Computed values

According to r²SCAN, NbP2 (C2/m) (+1% biaxial strain in (001), no Poisson relaxation) (remark: without LO-TO splitting) has a highest optical phonon frequency at Γ of 426 cm^-1.